Computed values

Within DFT (PBEsol), Sr5Zr4O13 in Cmc2_1, orthorhombic (remark: not checked against measurements; the cell is polar, so this may be a frozen ferroelectric's response) is found to have a static dielectric constant κ (at 0 K) of 30.9.